{"formula": "gaseous PH2(hmds)", "case": "name: (bis(trimethylsilyl)amino)phosphine", "xc": "G0W0@ωB97X-D3(BJ)//ωB97X-D3(BJ)", "remark": "not checked against measurements", "binding energy of occupied level 16, counted from the highest, with levels of like energy grouped [eV]": 22.0, "binding energy of occupied level 17, counted from the highest, with levels of like energy grouped [eV]": 22.9, "binding energy of occupied level 18, counted from the highest, with levels of like energy grouped [eV]": 26.0}
{"formula": "gaseous C3F6", "case": "name: hexafluoropropene", "xc": "G0W0@ωB97X-D3(BJ)//ωB97X-D3(BJ)", "remark": "not checked against measurements", "binding energy of occupied level 16, counted from the highest, with levels of like energy grouped [eV]": 39.0, "binding energy of occupied level 17, counted from the highest, with levels of like energy grouped [eV]": 39.6, "binding energy of occupied level 19, counted from the highest, with levels of like energy grouped [eV]": 41.2}
{"formula": "gaseous SiF3(OtBu)", "case": "name: (tert-butoxy)trifluorosilane", "xc": "G0W0@ωB97X-D3(BJ)//ωB97X-D3(BJ)", "remark": "not checked against measurements", "binding energy of occupied level 16, counted from the highest, with levels of like energy grouped [eV]": 20.5, "binding energy of occupied level 17, counted from the highest, with levels of like energy grouped [eV]": 23.1, "binding energy of occupied level 18, counted from the highest, with levels of like energy grouped [eV]": 25.8, "binding energy of occupied level 19, counted from the highest, with levels of like energy grouped [eV]": 32.0, "binding energy of occupied level 20, counted from the highest, with levels of like energy grouped [eV]": 37.7, "binding energy of occupied level 21, counted from the highest, with levels of like energy grouped [eV]": 38.5}